r2SCAN meta-GGA run on tetragonal calcium molybdenum oxide in I4₁/amd, #141 finished: static dielectric constant ε0 = 8.2 [expt.: CaMoO4 (I41/a): static permittivity 10.79]
r2SCAN meta-GGA run on rhombohedral Ba₃YRhO₆ in R-3c, #167, T/K = 300 finished: a-axis κph within one 100 nm crystallite = 3.0 W/m·K, b-axis κph within one 100 nm crystallite = 3.0 W/m·K, grain-interior phonon thermal conductivity parallel to c at 100 nm grain size = 6.4 W/m·K
r²SCAN+rVV10 run on Al2Te5 in I4/m, at 600 K finished: phonon frequency below which 50% of the heat is carried = 31 1/cm, phonon frequency below which 90% of the heat is carried = 84 1/cm
r2SCAN meta-GGA run on cubic Hg₃S₂F₂ in I2₁3, #199 finished: vibrational contribution to the free energy at 50 K = 26 meV/atom, vibrational contribution to the free energy at 100 K = 18 meV/atom, vibrational contribution to the free energy at 200 K = -9 meV/atom, vibrational contribution to the free energy at 298 K = -48 meV/atom, vibrational contribution to the free energy at 600 K = -209 meV/atom, vibrational contribution to the free energy at 1000 K = -481 meV/atom
r2SCAN meta-GGA run on Zr3Cu2Zn in Fd-3m finished: λe-ph = 1.03, proportion of the total e-ph coupling strength λ carried by the three lowest-lying branches = 24 %, superconducting transition temperature = 7.1 K, superconducting critical temperature Tc (anisotropic calculation) = 7.1 K, critical temperature Tc estimated with McMillan's equation = 7.3 K, Tc^AD = 7.8 K
r2SCAN meta-GGA run on thenardite (disodium sulfate) in Fddd, #70 finished: calculated Eg (direct) = 5.96 eV
r2SCAN meta-GGA run on tetragonal distrontium stannate in P4₂/ncm, #138, T/K = 300 finished: median heat-carrier MFP = 5.0 nm, median phonon group velocity (heat-carrying modes) = 2.8 km s⁻¹, τ_median of heat-conducting phonons = 2.4 ps
r²SCAN + SOC run on orthorhombic ZrNiH₃ in Cmcm, #63 (remark: The undoped crystal's own electrons and holes change the coefficient by 10 μV/K or more up to 10²¹ per cm³ at 300 K, up to 10²¹ at 600 K and up to 10²¹ at 900 K, and the second set's often at heavier doping and lower temperature too. Those values hang on the overlap, and on giving electrons and holes the same relaxation time. r2SCAN can close a real gap) finished: intrinsic Seebeck coefficient at 300 K = 1 uV/K, intrinsic Seebeck coefficient at 600 K = 2 uV/K, intrinsic Seebeck coefficient at 900 K = 4 uV/K